Simulation summary

Crystal	Space group	System	Functional	Remark	Result
C1 Mo2 Pt1	P3̄m1	-	v2-sregTM	-	density of states within about 0.2 eV of the Fermi energy 0.731 states/eV per atom; average electron speed at the Fermi level 4.258 10⁵ m/s
MgS2	Pa-3	-	hybrid DFT (HSE06)	-	unit-cell edge length a 6.091 angstrom; mass per unit volume 2.599 g/cm^3; average nearest-neighbor distance 2.243 angstrom; minimum distance between any two atoms 2.070 angstrom
ZrTi2V2N5	I4/mmm	(110) surface, 4.2 Å film	DFT (r2SCAN)	-	workfunction 2.52 eV
Hf1 S2 Sn1	R3̄m	(112̄0) surface, 13.9 Å thick film	DFT (r2SCAN)	-	density of states within about 0.2 eV of the Fermi energy 0.461 states/eV per atom
La1 Si4 Sr1	I4̄m2	strontium-site tantalum, 1 of 9 replaced	hybrid DFT (HSE06)	-	density of states within about 0.4 eV of the Fermi energy 0.284 states/eV per atom
Ag5 As2 Cu1 S8	C2	-	PET-MAD-S 1.6 (machine-learned potential)	-	K_0 57 GPa
Ga2Mg5Bi	I4/mmm	-	PET-MAD-S 1.6 (machine-learned potential)	-	V/N 21.5 Å3/atom
In1 Se2 Y1	R3m	(112̄0) surface, 6.1 Å thick film	DFT (PBEsol)	-	surface energy γ 0.62 J/m²
ordered Hf₀.₇₅Ti₀.₂₅Te₂	R3̄m	-	rVV10	-	elastic stiffness coefficient c33 37.83 GPa; elastic stiffness coefficient c44 5.04 GPa; isotropic Poisson ratio (VRH) 0.304
Ag1 Si2 Sr1 Zn1	I4̄m2	-	r2SCAN+D3(BJ)	-	V/N 19.2 Å3/atom
Ag1 H1 S1	C2/m	neutral sulfur monovacancy, 24-atom host supercell	hybrid DFT (HSE06)	-	calculated largest E_g near the Fermi energy 2.308 eV; calculated highest occupied to lowest unoccupied eigenvalue gap 2.308 eV
Ni3 Sn1	P6₃/mmc	tin-site beryllium, 1 of 6 replaced	PET-MAD-S 1.6 (machine-learned potential)	-	substitution energy 0.61 eV
La1 S6 Y3	P2₁/m	(010) surface, 7.9 Å thick film	DFT (r2SCAN)	-	calculated minimum direct band gap 2.362 eV
SrY2Te4	Cmcm	(010) surface, 14.2 Å film	hybrid DFT (HSE06)	-	calculated minimum direct band gap 0.495 eV
Co1 Ni2 Rb2 S4	Fmmm	neutral interstitial sulfur, 36-atom host supercell	DFT (PBEsol)	-	density of states within about 0.4 eV of the Fermi energy 0.335 states/eV per atom; near-E_F spin polarization -62.96 %; cell spin magnetic moment 4 μB; largest atomic spin magnetic moment 0.901 μB
Au1 Ca6 Cu2	P3̄1m	-	DFT (r2SCAN)	-	V/N 33.1 Å3/atom
P6 Pt4 Sr1	C2/c	strontium-site lanthanum, 1 of 4 replaced	r2SCAN+D3(BJ)	-	substitution energy -0.32 eV
Ag1 Sn1	I4/m	(110) surface, 15.0 Å thick film	r2SCAN+D3(BJ)	doubtful: it includes the strain energy of another functional's geometry	surface energy γ 0.65 J/m²
Cd1 Se3 Zn2	P31m	(101̄0) surface, 18.4 Å thick film	hybrid DFT (HSE06)	-	surface energy γ 0.28 J/m²
Ni2 Sc2 Zn1	-	film, in (010) orientation,, with a thickness of about 8 Å, orientation given in the ordered crystal's own axes	DFT (PBEsol)	-	density of states within about 0.2 eV of the Fermi energy 0.957 states/eV per atom
Al6 As4 Ga1 In1 P4	Imm2	-	hybrid DFT (HSE06)	-	calculated E_g 1.82 eV
TiWMn4	F-43m	-	HISS	-	density of states within about 0.4 eV of the Fermi energy 0.673 states/eV per atom
Ru1 Si1 Zr1	Cc	neutral zirconium monovacancy (9-fold site), 36-atom supercell, referenced to the pure elements	r2SCAN+SOC	doubtful: it includes the strain energy of another functional's geometry	energy of formation 4.05 eV
L12 Pt₃In	Pm3̄m	(311) surface, 6.0 Å thick film	hybrid DFT (HSE06)	-	workfunction 4.89 eV